Calculated properties

Pb2ZrTiO6 (space group #25), (001)-plane biaxial strain: +0.5% | MACE-MPA-0 (machine-learned potential) (remark: without LO-TO splitting) | ω_max(Γ) 733 cm^-1
Ag2CeAs2 (space group P-3m1), -0.5% biaxial strain in the (10-10) plane | PET-OMat-S+D3(BJ) (machine-learned potential) (remark: without LO-TO splitting) | ω_max(Γ) 191 cm^-1
InAgB2C2 (space group #164) | PET-OMat-S (machine-learned potential) (remark: without LO-TO splitting) | ω_max(Γ) 981 cm^-1
CsLiCrO4 (space group #216), (111)-plane biaxial strain: +3% | GGA-PBE (remark: without LO-TO splitting) | ω_max(Γ) 912 cm^-1
Mg3SeTe2 (space group Imm2) | GGA-PBEsol (remark: without LO-TO splitting) | ω_max(Γ) 281 cm^-1
AgAl (space group P-6m2), +0.8% biaxial strain in the (0001) plane | PET-MAD-S 1.6 (machine-learned potential) (remark: without LO-TO splitting) | ω_max(Γ) 238 cm^-1
Cd5S2Se2Te (space group #160) | PET-OMat-S (machine-learned potential) (remark: without LO-TO splitting) | ω_max(Γ) 268 cm^-1
NiB (space group P63/mmc), +3% biaxial strain in the (0001) plane, other dimensions held | GGA-PBEsol (remark: without LO-TO splitting) | ω_max(Γ) 1019 cm^-1